First-principles data

1. Ru(0001), with a quarter layer of O in hcp hollows (2×2), surface Ru atom (bonded to H and 9 Ru; 1.2 Å below the adsorbate-free surface's top heavy atom) beside the adsorbed product of the step ZnEt2 → ZnEt* + Et*, coverage 0.99 per nm²: RPBE ΔSCF on r2SCAN+rVV10 geometries (remark: its lab check passed, but had no case like this; the product may have lower forms) E_B(Ru 3d5/2) (E_F = 0, calibrated to one experimental line) 279.57 eV, Ru 3d5/2 chemical shift referenced to the substrate's own Ru 3d5/2 line -0.43 eV
2. bare (110) face of RuAl, Ru atom (in C14H17Ru; bonded to 8 C, and to 2 Al and Ru of the surface) of reacted Ru(EtCp)2 (split into C14H17Ru (on Al and Ru) and H (on Ru)), at a coverage of 1.00/nm²: r2SCAN ΔSCF on r2SCAN+rVV10 geometries (remark: its lab check passed, but had no case like this; its calibration, in a metal, may not carry over; other products may be lower; less sure for a transition metal in a compound) E_B(Ru 3d5/2) (E_F = 0, calibrated to one experimental line) 280.02 eV